Calculations on La on Zr's site next to P on Si's site in ZrSiO4 in I41/amd with DFT-r2SCAN yield a lowest energy found relative to the nearest pair (charge 0, 4.68 Å apart) of 0.28 eV.
With DFT-r2SCAN, we obtain for the (101) face of iron gallium silicide Fe$_6$GaSi in P4/mmm (terminated by a half-occupied layer of Fe, with 2 Fe and GaSi beneath) a surface energy of 2.34 J/m².